DFT results

lanthanum platinum nitride LaPtN (I4/mmm, tetragonal) by r2SCAN+rVV10 -> density 10.53 g/cm³, energy above competing phases 112 meV/atom, cohesive energy 6.21 eV/atom, states at Fermi level 0.06 per eV per atom
ScAlO3 (P63/mmc) by r²SCAN -> density 3.85 g/cm³, energy above competing phases 24 meV/atom, cohesive energy 6.79 eV/atom [lab value: ScAlO3 (perovskite, Pnma): density = 4.28 g/cm³]
Sr3YAlNb4SiO14 (P21) by r²SCAN -> density 5.26 g/cm³, cohesive energy 6.56 eV/atom
K3O (P63/mcm) by r2SCAN+rVV10 -> density 1.21 g/cm³, energy above competing phases 47 meV/atom, cohesive energy 2.27 eV/atom, states at Fermi level 0.39 per eV per atom
O$_{6}$Si$_{2}$Sn (C2, monoclinic) by r²SCAN -> density 3.56 g/cm³, energy above competing phases 147 meV/atom, cohesive energy 5.78 eV/atom
ScNbC2 (I41/amd) by r²SCAN -> density 5.74 g/cm³, energy above competing phases 15 meV/atom, cohesive energy 7.14 eV/atom, states at Fermi level 0.14 per eV per atom
intermetallic Sr$_{5}$Bi$_{3}$ (P6$_{3}$/mcm, hexagonal) by r²SCAN -> density 5.72 g/cm³, cohesive energy 3.06 eV/atom, states at Fermi level 0.059 per eV per atom [lab value: density = 5.77 g/cm³ (Mn5Si3 type, X-ray diffraction)]
calcium iridate (CaIrO$_{3}$) (R$\bar{3}$, rhombohedral) by r²SCAN -> density 7.37 g/cm³, energy above competing phases 110 meV/atom, cohesive energy 5.34 eV/atom, states at Fermi level 0.08 per eV per atom
I$_{2}$KNaSrTe (Ibam, orthorhombic) by r2SCAN+rVV10 -> density 3.88 g/cm³, energy above competing phases 44 meV/atom, cohesive energy 3.25 eV/atom
barium copper oxide BaCu$_{2}$O$_{4}$ (P4/mnc, tetragonal) by r2SCAN+U -> density 4.95 g/cm³
PdRb$_{2}$S$_{12}$Si$_{5}$ (P4/n, tetragonal) by r²SCAN -> density 2.33 g/cm³, energy above competing phases 12 meV/atom, cohesive energy 4.13 eV/atom
intermetallic MnGa$_{4}$Al (I4/mcm, tetragonal) by r²SCAN -> density 6.02 g/cm³, energy above competing phases 83 meV/atom, cohesive energy 3.07 eV/atom, states at Fermi level 0.41 per eV per atom